Computed values

Hg3MgSe4 (P-43m, No. 215) by HSE03 -> theoretical VBM–CBM gap 0.58 eV
W2S3Se (Imm2, No. 44) by r2SCAN -> theoretical VBM–CBM gap 0.00 eV
Mg2STe (P3m1, No. 156) by mTASK -> theoretical VBM–CBM gap 4.37 eV
CuYLaGe (Amm2, No. 38) by HSE06 -> theoretical VBM–CBM gap 0.00 eV
In3AsS2 (Immm, No. 71), with the lattice vectors of Sc3AsS2 by PBEsol -> theoretical VBM–CBM gap 0.00 eV
tetragonal copper cadmium germanium selenide, uniaxially strained by +1.6% along [100], zero transverse strain by HSE12s -> theoretical VBM–CBM gap 1.11 eV; vs lab value: unstrained Cu2CdGeSe4 (α, stannite type, I-42m): band gap 1.2 eV
Al2Ga2As3P (Fmm2, No. 42) by HSE06 -> theoretical VBM–CBM gap 2.00 eV
TiRhSn (P63/mmc) by OFR2 -> theoretical VBM–CBM gap 0.00 eV
CuNi2Fe (P4/mmm, No. 123), with the lattice vectors of FePd2Cu by HSE06 -> theoretical VBM–CBM gap 0.00 eV
NiPdFe (I4mm, No. 107) by LDA -> theoretical VBM–CBM gap 0.00 eV
CoRh2Ru2 (Immm, No. 71) by HSE06 -> theoretical VBM–CBM gap 0.00 eV
Bi2BaS4 (R-3m, No. 166) by HSE06 -> theoretical VBM–CBM gap 1.67 eV